formula, system, theory, remark, segregation energy from its most stable site in bulk W (negative if bound) (most stable site) [eV]
Mo at the Σ5 (210)[001] symmetric tilt grain boundary in bcc W, 1.11 solute atoms per nm², GGA-PBEsol, the same calculation in r2SCAN missed its lab check, -0.21